DFT results

Task: estimate the r2SCAN result for Ca2RhIr3Si4 (No. 115).
Answer: Rh 4d orbital occupancy per atom 8.5, occupied Rh 4d band center relative to the Fermi level -3.28 eV, Ir 5d orbital occupancy per atom 8.3, occupied Ir 5d band center relative to the Fermi level -3.47 eV, Si 3p orbital occupancy per atom 2.9 and occupied Si 3p band center relative to the Fermi level -4.23 eV

Q: What does r2SCAN give for beta-sodium monouranate (No. 61)?
A: The U 6d orbital occupancy per atom is 1.7, the occupied U 6d band centre relative to the VBM is -3.16 eV, the U 5f orbital occupancy per atom is 2.5, the occupied U 5f band centre relative to the VBM is -1.77 eV, the O 2p orbital occupancy per atom is 4.7 and the occupied O 2p band centre relative to the VBM is -2.01 eV.

Task: estimate the r2SCAN result for TiRhCuIn (No. 216).
Answer: Ti 3d orbital occupancy per atom 2.8, occupied Ti 3d band center relative to the Fermi level -2.01 eV, Rh 4d orbital occupancy per atom 8.4, occupied Rh 4d band center relative to the Fermi level -2.72 eV, Cu 3d orbital occupancy per atom 9.7 and occupied Cu 3d band center relative to the Fermi level -3.37 eV

Q: What does r2SCAN give for La3Ir2Ge4 (No. 12)?
A: The Ge 4s orbital occupancy per atom is 1.4, the occupied Ge 4s band center relative to the Fermi level is -8.82 eV, the Ge 4p orbital occupancy per atom is 2.7 and the occupied Ge 4p band center relative to the Fermi level is -2.99 eV.

Q: What does r2SCAN+rVV10 give for Rb2Y2SeS3 (No. 156)?
A: The Rb 4p orbital occupancy per atom is 6.0, the occupied Rb 4p band centre relative to the VBM is -10.46 eV, the Y 4d orbital occupancy per atom is 1.7, the Se 4p orbital occupancy per atom is 4.9, the occupied Se 4p band centre relative to the VBM is -1.33 eV and the S 3p orbital occupancy per atom is 5.0.

Q: What does r2SCAN+U give for NaBa3NpO6 (R-3c)?
A: The Ba 5p orbital occupancy per atom is 5.9, the occupied Ba 5p band centre relative to the VBM is -12.28 eV, the Np 6d orbital occupancy per atom is 1.6, the occupied Np 6d band centre relative to the VBM is -3.89 eV, the Np 5f orbital occupancy per atom is 3.7 and the occupied Np 5f band centre relative to the VBM is -1.81 eV.

Q: What does r2SCAN give for PdRuTe4 (No. 14)?
A: The Te 5p orbital occupancy per atom is 4.0 and the occupied Te 5p band center relative to the Fermi level is -4.00 eV.

Task: estimate the r2SCAN result for HfV2 (No. 98).
Answer: Hf 5d orbital occupancy per atom 3.1, occupied Hf 5d band center relative to the Fermi level -1.35 eV, V 3d orbital occupancy per atom 3.9 and occupied V 3d band center relative to the Fermi level -1.25 eV

Task: estimate the r2SCAN result for La3Ni4Ge2 (No. 12).
Answer: Ge 4s orbital occupancy per atom 1.4, occupied Ge 4s band center relative to the Fermi level -8.62 eV, Ge 4p orbital occupancy per atom 3.1 and occupied Ge 4p band center relative to the Fermi level -2.47 eV

Task: estimate the r2SCAN result for Sc4CoNi2Au (R-3m).
Answer: Au 5d orbital occupancy per atom 9.5 and occupied Au 5d band center relative to the Fermi level -5.59 eV

Q: What does r2SCAN give for CeNi2Sb2 (No. 129)?
A: The Ce 5d orbital occupancy per atom is 2.3, the occupied Ce 5d band center relative to the Fermi level is -2.79 eV, the Ce 4f orbital occupancy per atom is 1.2, the occupied Ce 4f band center relative to the Fermi level is -0.44 eV, the Ni 3d orbital occupancy per atom is 9.0 and the occupied Ni 3d band center relative to the Fermi level is -1.96 eV.

Task: estimate the r2SCAN result for orthorhombic strontium metaplumbate (No. 62).
Answer: Pb 6s orbital occupancy per atom 0.9, occupied Pb 6s band centre relative to the VBM -6.67 eV, Pb 6p orbital occupancy per atom 0.9, occupied Pb 6p band centre relative to the VBM -2.89 eV, O 2p orbital occupancy per atom 5.1 and occupied O 2p band centre relative to the VBM -1.35 eV

Task: estimate the r2SCAN result for BaInGa (No. 129).
Answer: Ba 5p orbital occupancy per atom 5.9, occupied Ba 5p band center relative to the Fermi level -14.26 eV, In 5s orbital occupancy per atom 1.2, occupied In 5s band center relative to the Fermi level -5.52 eV, In 5p orbital occupancy per atom 2.1 and occupied In 5p band center relative to the Fermi level -3.25 eV

Task: estimate the r2SCAN+U result for spiroffite (Mn2Te3O8).
Answer: Mn 3d orbital occupancy per atom 5.2, occupied Mn 3d band centre relative to the VBM -2.16 eV, Te 5s orbital occupancy per atom 1.4, occupied Te 5s band centre relative to the VBM -9.19 eV, Te 5p orbital occupancy per atom 1.9 and occupied Te 5p band centre relative to the VBM -5.07 eV

Task: estimate the r2SCAN+U result for InMoO4 (No. 15).
Answer: O 2p orbital occupancy per atom 4.8 and occupied O 2p band centre relative to the VBM -3.92 eV

Q: What does r2SCAN give for MgPdInSn (No. 156)?
A: The Sn 5s orbital occupancy per atom is 1.5, the occupied Sn 5s band center relative to the Fermi level is -7.25 eV, the Sn 5p orbital occupancy per atom is 2.9 and the occupied Sn 5p band center relative to the Fermi level is -2.67 eV.